DFT results

According to PET-OMat-S (machine-learned potential), NbW (space group I41/amd) has a ΔE vs. Cmmm order of 0.366 meV atom⁻¹. At the PBE level, CuIn₅O₈ (space group F4̄3m) (+0.5% axial strain in the [001] direction) shows a computed VBM–CBM gap of 0.00 eV.